DFT results

WC run on SnCdS2 (P-3m1) finished: computed band gap = 0.0 eV
HSE12 run on SnLa3O2 (I4/mmm, no. 139) finished: computed band gap = 0.0 eV